{"compound": "near-interface V_As in a pseudomorphic Al₀.₂₅Ga₀.₇₅As/GaAs(001) heterostructure", "system": "Al₀.₂₅Ga₀.₇₅As side of interface 2, d = 7.8 Å, NN = 1 Al + 3 Ga", "method": "HSE06", "remark": "one site in one model; a metastable level; this method missed its lab check", "transition level above valence band of Al0.25Ga0.75As (+1/0) [eV]": 0.81, "transition level below conduction band of Al0.25Ga0.75As (+1/0) [eV]": 0.76, "transition level above valence band of GaAs (0/-1) [eV]": 0.62, "transition level below conduction band of GaAs (0/-1) [eV]": 0.63, "transition level above valence band of Al0.25Ga0.75As (0/-1) [eV]": 0.76, "transition level below conduction band of Al0.25Ga0.75As (0/-1) [eV]": 0.81}